According to MACE-MPA-0 (machine-learned potential), MgCd5S3Se3 [Pm] (remark: without LO-TO splitting) has a highest Γ-point phonon frequency of 312 1/cm.
According to DFT (PBE), ZrMgCSe [P3m1, No. 156] has a heat of formation of -0.23 eV per atom.